| formula | space group | case | method | calculated band gap [eV] |
|---|---|---|---|---|
| Hf2Ru | P4/mmm | - | GAM | 0.00 |
| Ta2NbPt | Fm-3m | - | rev-vdW-DF2 | 0.00 |
| CsK3H4 | I4/mmm | +0.8% biaxial strain in the (001) plane | DFT (r2SCAN) | 2.97 |
| Pb4SnS4Se | R-3m | -2% biaxial strain in the (0001) plane | hybrid DFT (HSE06) | 0.21 |